Computed values

Q: What does r2SCAN+rVV10 give for AlBS3 (Cmc21)?
A: The ΔE_hull is 38 meV/atom, the cohesion energy is 4.69 eV/atom and the ρ is 2.66 g/cm³.

Task: estimate the r2SCAN meta-GGA result for Fe2Sc3Si4 (C2/m).
Answer: occupation n_3d per Sc atom 2.0, centre of gravity of the occupied Sc 3d states with respect to the Fermi energy -2.23 eV, occupation n_3d per Fe atom 7.0, centre of gravity of the occupied Fe 3d states with respect to the Fermi energy -2.17 eV, occupation n_3p per Si atom 3.1 and centre of gravity of the occupied Si 3p states with respect to the Fermi energy -3.45 eV

Q: What does r2SCAN meta-GGA give for GaIrEr (Pnma)?
A: The elastic constant C44 is 66.8 GPa, the elastic constant C55 is 37.3 GPa and the elastic constant C66 is 20.5 GPa.

Task: estimate the r2SCAN meta-GGA result for BiFeSe (Pbca).
Answer: elastic constant C44 23.0 GPa, elastic constant C55 25.2 GPa and elastic constant C66 31.0 GPa

Task: estimate the r2SCAN+rVV10 result for RbNpSn2Br8 (P2/m).
Answer: enthalpy of formation -1.33 eV/atom

Task: estimate the r2SCAN meta-GGA result for NaAlSe2O8 (C2/m).
Answer: enthalpy of formation -1.46 eV/atom

Q: What does r2SCAN+rVV10 give for Cs2TaSeBr5 (I4mm)?
A: The mh (∥ ab) is 2.5 m_0 and the effective hole mass along the crystallographic c axis is 0.96 m_0.

Task: estimate the r2SCAN+rVV10 result for Tb4Sb3 (I-43d).
Answer: interband part of Im ε(ω) at a photon energy of 0.5 eV 79, interband part of Im ε(ω) at a photon energy of 0.75 eV 14, interband part of Im ε(ω) at a photon energy of 1 eV 12, interband part of Im ε(ω) at a photon energy of 1.25 eV 17, interband part of Im ε(ω) at a photon energy of 1.5 eV 14 and interband part of Im ε(ω) at a photon energy of 2 eV 9.9